Si-terminated NbSi2(10-12) with one Nb atom 3.3 Å below the surface replaced by Br, Br does not stay on-site when relaxed / RPBE on rescaled rev-vdW-DF2 geometries (remark: the same calculation in rev-vdW-DF2 missed its lab check on pure metals; a host atom moved far off its site; metastable, as a structure with a displaced host atom lies over 1 eV lower; reference state: a host atom moved far off its site) / ΔE_seg (this site minus the equivalent site at 4.1 Å depth) -0.39 eV
amorphous indium gallium zinc oxide with an atomic ratio of In:Ga:Zn = 1:2:1, O atom (neighbours In at 2.15 Å (which has 5 O), In at 2.17 Å (5 O), In at 2.18 Å (5 O), In at 2.19 Å (6 O); 2.79 Å from the defect) at an O vacancy (charge +1; the missing O was bonded to 2 In, 1 Ga and 1 Zn; nearest metals Zn at 2.1 Å, In at 2.2 Å, In at 2.3 Å, Ga at 2.5 Å and In at 3.3 Å) / LAK on r2SCAN geometries (remark: not checked against measurements; a learned potential made the glass; this form is never the stable one in HSE06) / one-third of the trace of the ¹⁷O hyperfine tensor -60.6 MHz / ¹⁷O hyperfine tensor eigenvalue closest to zero -52.7 MHz / principal ¹⁷O hyperfine coupling constant of intermediate magnitude -53.3 MHz / largest-magnitude principal component of the oxygen-17 hyperfine interaction -75.8 MHz
a free-standing (110) film of 8 cation layers cut from polar orthorhombic (Pca21) ZrO2, polar axis c, with 1 × (O replaced by NH) on each face per 37 Å² cell / HSE06 on r2SCAN+rVV10 geometries (remark: not checked against measurements; sensitive to the arrangement of H; the k-mesh can miss a band edge) / χ (bulk CBM, two-surface average) 1.19 eV
Si monovacancy on the Lu termination of CrB-type LuSi(010), unreconstructed surface, lowest-energy termination / RPBE + transition-state theory with r2SCAN vibrations (remark: the same calculation in r2SCAN missed its lab check on pure metals' adatoms; uses lower magnetic states in which it wasn't relaxed; this ideal face wouldn't be stable in equilibrium) / log10 of the defect diffusion coefficient in cm²/s at 300 °C perpendicular to [001] -24.0 / log10(δD_s / cm³ s⁻¹) at 100 °C across [001], stoichiometric crystal -62.6 / log10(δD_s / cm³ s⁻¹) at 300 °C across [001], stoichiometric crystal -43.5 / log10(δD_s / cm³ s⁻¹) at 400 °C across [001], stoichiometric crystal -38.3
isolated neutral Mo–Tl atom pair, lowest-energy electronic state found / scalar-relativistic r2SCAN / E_HOMO at R = 2.6 Å -3.40 eV
isolated neutral V–Pt atom pair, lowest unrestricted SCF solution located / scalar-relativistic r2SCAN / net number of unpaired electrons at 0.7 Å 3 / net number of unpaired electrons at 0.8 Å 3 / net number of unpaired electrons at 0.9 Å 3 / net number of unpaired electrons at 1 Å 3 / net number of unpaired electrons at 1.1 Å 3 / net number of unpaired electrons at 1.2 Å 3
aluminum ad-atom on a single freestanding sheet of 2H-phase WS2 / HSE06 (remark: depends on the cell's size; not checked against measurements) / E_f(q = 0), μ_Al = μ(fcc Al) 2.58 eV
amorphous SiO2 surface with an OH density of 4.1 nm⁻², etch step (*O)3Si(OH) + HF(g) + H2O(g) → (*O)3SiF + H2O(g) + H2O(g) (HF replacing OH, with H2O as the proton's relay), Si site with initial Si–O bond lengths of 1.59, 1.61, 1.64 and 1.65 Å, cell area 1.45 nm² / transition-state theory on RPBE//r2SCAN+rVV10 (remark: r2SCAN+rVV10 missed its lab check on barriers; one patch of a glass that a learned potential made; one site of one small amorphous model; the surface is metastable, as it has a lower form) / log10 of the rate constant (s⁻¹) from the adsorbed state at 25 °C -11.0 / log10 of the rate constant (s⁻¹) from the adsorbed state at 250 °C -1.3 / log10 of the rate constant (s⁻¹) from the adsorbed state at 600 °C 3.9
elementary step N2* → 2N* on the Ru(10-15) surface / r2SCAN+rVV10//rev-vdW-DF2 (remark: the same calculation in rev-vdW-DF2 missed its lab check) / forward barrier E_a,fwd, referenced to the adsorbed reactant 0.61 eV / E_TS − E(gas-phase reactant) -0.59 eV
hydroxylated monoclinic HfO2(-111) surface (2.3 terminal OH/nm², 2.3 bridging OH/nm²), surface Hf atom (bonded to 6 O and H; 1.6 Å below the adsorbate-free surface's top heavy atom) beside the adsorbed product of the step O-Hf(NMe2)3* → O-HfH(NMe2)2* + MeN=CH2 (earlier: Hf(NMe2)4 binds at O-H and loses NMe2 as HNMe2), coverage = 0.76/nm2 / HSE06 ΔSCF on r2SCAN+rVV10 geometries (remark: its lab check passed, but had no case like this; its calibration, in a metal, may not carry over; the product may have lower forms; less sure for a transition metal in a compound) / binding energy E_b of the hafnium 4f7/2 level with respect to the vacuum level of the surface without adsorbates (calibrated to one measured line) 21.33 eV
p(2×2) asymmetric-dimer reconstruction of clean Si(100), surface Si atom (bonded to 3 Si, and to Nb of the adsorbate; 0.3 Å below the adsorbate-free surface's top heavy atom; one of 2 alike) beside reacted NbCl5 (split into Cl2Nb (on Si) and 3 × Cl (on Si)), coverage = 0.85/nm2 / PBEsol ΔSCF on r2SCAN+rVV10 geometries (remark: its lab check passed, but had no case like this; other products may be lower) / binding energy E_b of the silicon 2p3/2 level with respect to the vacuum level of the surface without adsorbates (calibrated to one measured line) 104.01 eV / Si 2p3/2 relative binding energy (substrate line set to zero) -0.33 eV
clean NiSi(010) surface (indexed in Pnma with b as the shortest axis), surface Ni atom (bonded to 4 Si, and to C and Zn of the adsorbate; 0.3 Å above the adsorbate-free surface's top heavy atom) beside intact adsorbed ZnMe2, coverage = 0.89/nm2 / PBEsol ΔSCF on r2SCAN+rVV10 geometries (remark: its lab check passed, but had no case like this; the thin slab distorts; the surface is metastable, as it has a lower form; at best metastable, as a reacted form is lower) / Ni 2p3/2 relative binding energy (substrate line set to zero) -0.82 eV